Crystal & Symmetry & System & Functional & Remark & Defect formation energy [eV] \\
\hline
tetragonal MnPt₁₄Pd & P4/mmm & neutral Pt-site vacancy (VPt) (site 4 of 5), 32-atom supercell, elemental reference states & BEEF-vdW & doubtful: it includes the strain energy of another functional's geometry & 0.8 \\
hexagonal Nb₂Co₁₂P₇ & P6̄ & neutral P-site vacancy (VP) (next to 7 Co and 2 Nb), 42-atom supercell, elemental reference states & MACE-MPA-0 (machine-learned potential) & - & 3.3 \\
CaPtAuAl2 & P4/nmm & neutral Au-on-Ca antisite, 30-atom cell, from the pure elements & PBEsol & - & 2.5 \\
TiAu2Sn & P4/mmm & neutral Ti vacancy, 32-atom cell, from the pure elements & HSE06 & doubtful: it includes the strain energy of another functional's geometry & 1.1 \\
cubic CsB₃H₃ & Fm3̄m & neutral B-site vacancy (VB), 28-atom supercell, elemental reference states & HSE06 & doubtful: it includes the strain energy of another functional's geometry & 3.2 \\
Sc8Se & P-62m & neutral Sc interstitial, 27-atom cell, Se-rich & r2SCAN & - & 3.2 \\
tetragonal ordered AgBr₀.₇₅I₀.₂₅ & I4̄2m & neutral Br-site vacancy (VBr) (site 2 of 2), 32-atom supercell, elemental reference states & PET-OMat-S (machine-learned potential) & - & 2.2 \\
tetragonal Cu₂ZnI₄ & I4̄2m & neutral I antisite on the Cu site (ICu), 35-atom supercell, elemental reference states & LDA & - & 0.5 \\
rhombohedral ordered Mg₀.₈Cd₀.₂Te & R3m & neutral Te-site vacancy (VTe) (site 1 of 5), 30-atom supercell, elemental reference states & PBEsol & - & 3.1 \\
tetragonal BaLaMn₂S₅ & P4/mmm & neutral S-site vacancy (VS) (site 1 of 2), 36-atom supercell, elemental reference states & r2SCAN & not the ground state; doubtful & 2.3 \\
LaY2Cu2Al7 & C2/m & neutral La-on-Y antisite, 36-atom cell, from the pure elements & PBEsol & - & 0.4 \\
NbWS₃Se & - & neutral S antisite on the Se site (SSe) in a sheet, 36-atom supercell, elemental reference states & PET-MAD-S 1.6 (machine-learned potential) & - & -0.4 \\
triclinic Ga₆Al₂N₃As₅ & P1 & neutral Ga-site vacancy (VGa) (site 4 of 6), 32-atom supercell, elemental reference states & PET-OMat-S (machine-learned potential) & - & 1.8 \\
orthorhombic Ti₃Pt₂PdZnIn₂ & Amm2 & neutral C interstitial (Cᵢ), 27-atom supercell, elemental reference states & MS1 & doubtful: it includes the strain energy of another functional's geometry & 1.3 \\
tetragonal Ag₃CuI₄ & I4̄2m & neutral Cu-site vacancy (VCu), 32-atom supercell, elemental reference states & vdW-DF2 & - & 0.3 \\
orthorhombic Fe₄Pt₃Ni₅ & Amm2 & neutral Fe antisite on the Pt site (FePt) (next to 6 Fe and 6 Ni), 24-atom supercell, elemental reference states & SevenNet-0 (machine-learned potential) & - & 0.1 \\